Simulation summary

[HSE03] wurtzite-stannite Ag₂ZnGeS₄(010) surface, 13.9 Å thick layer: ionization energy = 5.8 eV
[r²SCAN+rVV10] tetragonal Zr₈C₄O (space group P4̄m2), V(C)× defect (site 1 of 3), 26-atom host supercell, chemical potentials taken from the elemental phases: formation energy = 2.5 eV
[r2SCAN] tetragonal Co₂AgAl₃(110) surface (space group P4/mmm), 10.0 Å thick layer: work function = 4.8 eV
[HSE06] orthorhombic Cs₄H₃Br (space group Pmmm) (remark: doubtful): electron effective mass = 0.62 electron masses
[PBEsol] rhombohedral TiHf₂NbC₄(112̄0) surface (space group R3m), 6.4 Å thick layer: work function = 3.6 eV
[rMS-RPBEl] monoclinic SrCaU₂O₈ (space group P2/m): volume = 14 Å³ per atom
[rev-vdW-DF2] RhPt3Al4 (space group R3), Ir substituting for Pt, 1 in 12: density of states within about 0.4 eV of the Fermi level = 0.428 states/eV per atom
[SOGGA] rhombohedral AgCuZn₂(112̄0) surface (space group R3̄m), 6.9 Å thick layer (remark: doubtful): density of states within about 0.2 eV of the Fermi level = 0.405 states/eV per atom
[HSE06] rhombohedral barium aluminum tantalate (space group R3̄m), Zn(Al) defect (site 1 of 2), 1-in-4 replacement (remark: doubtful: it includes the strain energy of another functional's geometry): substitution energy = 6.4 eV
[HSE12s] hexagonal ZrNb₂N₃ (space group P6̄m2), V(N)× defect (site 1 of 3), 48-atom simulation cell: density of states within about 0.4 eV of the Fermi level = 0.272 states/eV per atom
[HSE06] tetragonal In₂Ga₂AlAs₅ (space group I4̄m2), V(As)× defect (next to 2 Ga and 2 In), 30-atom simulation cell: calculated widest gap near the Fermi level = 0.803 eV, calculated gap between filled and empty levels = 0.000 eV
[r2SCAN] tetragonal Ta₄CoAl (space group P4/mcc): volume = 16 Å³ per atom
[TPSSh] monoclinic ordered GaP₀.₇₅As₀.₂₅ (space group Cc): calculated widest gap near the Fermi level = 1.831 eV, calculated gap between filled and empty levels = 1.831 eV; vs expt.: GaP0.75As0.25 (alloy, F-43m): band gap = 2.12 eV (300 K, indirect, single-crystal epitaxial film, optical measurement)
[N12] Mg2Zn5Hg3S6Se4 (space group C2): electron effective mass = 0.13 electron masses
[PBEsol] tetragonal GaGe₂Bi(110) surface (space group I4̄2d), 10.6 Å thick layer: calculated band gap = 0.0 eV
[rMS-RPBEl] orthorhombic iron pernitride (space group Pnnm), P(N) defect, 1-in-16 replacement: density of states within about 0.4 eV of the Fermi level = 0.532 states/eV per atom, spin polarisation near the Fermi level = -2.45 %, net spin moment of the cell = 0.124 μB, largest spin moment on one atom = 0.036 μB
[HISS] orthorhombic LaBi₂Sb₂(100) surface (space group Cmcm), 9.0 Å thick layer: density of states within about 0.2 eV of the Fermi level = 0.415 states/eV per atom
[LDA] monoclinic CsCuTiSe₃ (space group P2₁/m) (remark: doubtful: it includes the strain energy of another functional's geometry): formation energy = -1.0 eV per atom
[PBEsol] orthorhombic dicopper tin trisulfide (space group Imm2): bulk modulus = 79 GPa
[r²SCAN+rVV10] trigonal TlCdCrCl₆(112̄0) surface (space group P312), 6.5 Å thick layer: magnetic moment = 0.3 μB per atom
[PBEsol] tetragonal BaIrNiAs₂(100) surface (space group I4̄m2), 10.0 Å thick layer: surface energy = 0.9 J/m²
[r2SCAN] Ba2TiO4 (space group P21/c), Ga substituting for Ti, 1 in 4: net spin moment of the cell = 1 μB, largest spin moment on one atom = 0.632 μB
[HSE06] SrTa3O6 (space group R3m), neutral Ta vacancy, 50-atom cell: density of states within about 0.4 eV of the Fermi level = 0.247 states/eV per atom
[PBEsol] monoclinic Ba₂Sr₆Ca (space group C2/m): density of states within about 0.2 eV of the Fermi level = 1.348 states/eV per atom, shear modulus (Hill average) = 5.72 GPa, Young's modulus (Hill average) = 14.82 GPa, Poisson's ratio (Hill average) = 0.296, longitudinal speed of sound in a polycrystal = 2.577 km/s, transverse speed of sound in a polycrystal = 1.387 km/s
[r2SCAN] Cu3Al5 (space group C2/m), (100) surface, 9.2 Å film: surface energy = 1.1 J/m²
[SevenNet-l3i5 (machine-learned potential)] tetragonal MgIr₂In (space group P4/mmm), Ir(Mg)× defect, 32-atom host supercell, chemical potentials taken from the elemental phases: formation energy = 1.3 eV
[r2SCAN] trigonal Ca₂Pd₉Sb₄ (space group P3̄m1), Pdᵢ× defect, 45-atom simulation cell: density of states within about 0.4 eV of the Fermi level = 0.456 states/eV per atom
[HSE06] Pb2TaRuO6 (space group R-3), (11-20) surface, 11.3 Å film: calculated band gap = 1.3 eV
[rSCAN] monoclinic BaHBr₂ (space group Pm) (remark: doubtful: it includes the strain energy of another functional's geometry): formation energy = -2.0 eV per atom
[r²SCAN+rVV10] monoclinic CrPS₃Te (space group C2/m), nanosheet, 1L: formation energy = -0.5 eV per atom
[HSE06] AuGaSe2 (space group P42/m), (101) surface, 17.6 Å film: surface energy = 0.2 J/m²
[LDA] orthorhombic Cu₂SiSe₃ (space group Cmc2₁) (remark: doubtful: it includes the strain energy of another functional's geometry): formation energy = -0.2 eV per atom